ωB97M-V//ωB97X-D3(BJ) run on the gas-phase dissociation GeMe3Cl⁺ → GeMe2Cl + CH3⁺ (remark: not checked against measurements) finished: dissociation energy at 0 K = 3.62 eV
ωB97M-V//ωB97X-D3(BJ) run on breakup of the free negative ion C2Cl4⁻ into CCl2CCl and Cl⁻ fragments, parent molecule: tetrachloroethylene (remark: not checked against measurements) finished: dissociation energy at 0 K = 0.84 eV
ωB97M-V//ωB97X-D3(BJ) run on gas-phase dissociation Co(MeCp)H⁺ (rearranged) → Co(MeCp)⁺ + H (remark: not checked against measurements) finished: dissociation energy at 0 K = 2.32 eV
ωB97M-V//ωB97X-D3(BJ) run on SiH2⁺ formation via neutral loss of SiH3 from Si2H5⁺ in the gas phase (remark: not checked against measurements) finished: dissociation energy at 0 K = 3.85 eV
ωB97M-V//ωB97X-D3(BJ) run on gas-phase dissociation BBr3(py)⁺ → BBr3 + pyridine⁺, py: pyridine (remark: not checked against measurements) finished: dissociation energy at 0 K = 1.68 eV
ωB97M-V//ωB97X-D3(BJ) run on gas-phase dissociation TiF4(SMe2)⁻ → TiF3(SMe2)⁻ (as loosely held pieces) + F (remark: not checked against measurements; spin-contaminated) finished: dissociation energy at 0 K = 6.24 eV
ωB97M-V//ωB97X-D3(BJ) run on removal of one neutral fluorine atom from gaseous IrF2Cl2⁻ to leave IrFCl2⁻ (remark: not checked against measurements) finished: dissociation energy at 0 K = 4.49 eV
ωB97M-V//ωB97X-D3(BJ) run on gas-phase dissociation AlH(CF3)⁺ (rearranged) → AlH⁺ + CF3 (remark: not checked against measurements) finished: dissociation energy at 0 K = 3.97 eV